Simulation summary

pristine Ni(111), ordered monolayer of the sulfonic acid C4H10O3S (R-SO3H → RSO3* + ½ H2, R = butyl), areal density 3.21 nm⁻², 1-molecule supercell by rev-vdW-DF2 (remark: not checked against measurements; uncertain by about 0.2 μB) → spin moment of the ferromagnetic slab after coating minus that before 0.2 μB per molecule